Simulation summary

gaseous TiH2Cl⁺, triplet, rearranged, cation of: chlorodihydridotitanium by ωB97X-D3(BJ) → closest Ti-H distance 2.119 Å, distance between Ti and Cl 2.175 Å